r2SCAN meta-GGA predicts that a Br-for-Te substitution in tetragonal AuCo2Te4 (I41/amd, no. 141) (on 1 of 16 sublattice sites) has a substitution energy of 0.12 eV.

r²SCAN+rVV10 predicts that a Mn-for-Cr substitution in rhombohedral FeCrY2 (R3m, no. 160) (on 1 of 7 sublattice sites) has a substitution energy of -0.42 eV.